formula	space group	theory	result
intermetallic La2Ir5Ga2	R-3m	DFT (r2SCAN)	electrons per atom (filled shells, Ga 4s) 1.1; band centre from the Fermi level (filled shells, Ga 4s) -7.48 eV; electrons per atom (filled shells, Ga 4p) 2.1; band centre from the Fermi level (filled shells, Ga 4p) -3.98 eV
yttrium rhodium antimonide (Y2RhSb)	P21/m	DFT (r2SCAN)	states at the Fermi level per eV per atom of its element (Y 4d) 0.15; states at the Fermi level per eV per atom of its element (Rh 4d) 0.16; states at the Fermi level per eV per atom of its element (Sb 5s) 0.007; states at the Fermi level per eV per atom of its element (Sb 5p) 0.24
YAlCO	R-3m	DFT (r2SCAN)	distance to the next valence band 0.00 eV
Ca2Pd3AuSb4	P-4m2	DFT (r2SCAN)	reflectance (450 nm) 40 %; reflectance (550 nm) 35 %; reflectance (633 nm) 47 %; reflectance (650 nm) 51 %